r²SCAN gives Zr4AsN3 in P63/mmc a Zr 4d electron count per atom (filled states) of 2.6, an occupied Zr 4d band center relative to the Fermi level of -3.66 eV, an As 4s electron count per atom (filled states) of 1.5, an occupied As 4s band center relative to the Fermi level of -11.42 eV, an As 4p electron count per atom (filled states) of 3.7 and an occupied As 4p band center relative to the Fermi level of -3.36 eV.
r2SCAN+U gives V4O3F9 in P1 a V 3d electron count per atom (filled states) of 2.9, a centre of gravity of the occupied V 3d states with respect to the top of the valence band of -3.52 eV, an O 2p electron count per atom (filled states) of 4.6, a centre of gravity of the occupied O 2p states with respect to the top of the valence band of -3.96 eV, a F 2p electron count per atom (filled states) of 5.6 and a centre of gravity of the occupied F 2p states with respect to the top of the valence band of -4.93 eV.
r²SCAN gives tetragonal Sn6InNi4 in I-42m, No. 121 a hyperbolic bandwidth of 0.00 eV and an average interband contribution to Im(ε) in the 800–2500 nm range of 54.
r²SCAN gives orthorhombic CoMnY in Imma, No. 74 an interband ε_2 at 3 eV of 13 and an interband ε_2 at 5 eV of 6.3.
r2SCAN+U gives monoclinic InNiNa2O4 in P2/m, No. 10 a (ρλ)_max (worst transport axis) of 342 ×10⁻¹⁶ Ω m² and a degree of spin polarization of the current of 100 %.
r²SCAN predicts that orthorhombic ZrSb2 in Pnnm, No. 58 has a Zr 4d electron count per atom (filled states) of 3.2, an occupied Zr 4d band center relative to the Fermi level of -2.42 eV, a Sb 5s electron count per atom (filled states) of 1.6, an occupied Sb 5s band center relative to the Fermi level of -9.67 eV, a Sb 5p electron count per atom (filled states) of 3.4 and an occupied Sb 5p band center relative to the Fermi level of -3.24 eV.
HSE06 gives orthorhombic PdCs2SeS in Imm2, No. 44 a computed VBM–CBM gap of 2.04 eV.
r²SCAN predicts that NaAc(TeO3)2 in C2/c has a tellurium electric field gradient (V_zz) of -45.8 ×10²¹ V/m² and a tellurium electric field gradient (EFG) asymmetry parameter of 0.32.